Computed values

| Compound | Symmetry | Case | Functional | Wavenumber of the lowest-lying optical phonon at the Brillouin zone centre (negative if imaginary) [1/cm] |
|---|---|---|---|---|
| ordered Na0.5Li0.5VO2 | P-3m1 | - | DFT-PBE | 93.65 |
| RbBiRu2O6 | P4/mmm | - | MACE-MPA-0 (machine-learned potential) | -103.0 |
| willemite-II Si3N4 | I-43d | at 12 GPa | SevenNet-0 (machine-learned potential) | 251.1 |
| γ-GaSe | R3m | +3% biaxial strain in the (0001) plane | r²SCAN+D3(BJ)-ATM | 59.07 |